WSi₃O₈ in C2, [001] axis strained uniaxially by -1%; GGA-PBEsol; energy relative to the unstrained cell 0.506 meV/atom; uniaxial stress, positive in tension -0.693 GPa
Hf3MoC4 in R-3m, +2.25% biaxial strain in the (0001) plane, other dimensions held; PET-MAD-S 1.6 (machine-learned potential); energy relative to the unstrained cell 21.95 meV/atom; mean in-plane stress, positive in tension 12.45 GPa
Sn₂S₃Se in Ima2, +1% (001) biaxial strain, out-of-plane dimension fixed; GGA-PBE; energy relative to the unstrained cell 1.051 meV/atom; mean in-plane stress, positive in tension 0.859 GPa
Ti₄NbN₅ in R3̄m, +1.6% axial strain along [0001] at fixed cross-section; GFN1-xTB (tight binding); energy relative to the unstrained cell 2.463 meV/atom; uniaxial stress, positive in tension 5.278 GPa